Computed values

| Crystal | Symmetry | Method | Computed band gap [eV] |
|---|---|---|---|
| TiTaGeSi3 | C2 | TPSS | 0.00 |